First-principles data

monoclinic ZrSe2S (P21/m, No. 11) by HSE06 + SOC => intrinsic Seebeck coefficient at 600 K -803 μV/K, intrinsic Seebeck coefficient at 900 K -568 μV/K
hexagonal LaBr3 (P63/m, No. 176), evaluated at temperature T = 300 K by r2SCAN+rVV10 => median speed of the phonons responsible for heat conduction along the hardest heat-flow direction 1.3 km s⁻¹, median phonon scattering time for heat-carrying modes in the direction of poorest heat conduction 7.1 ps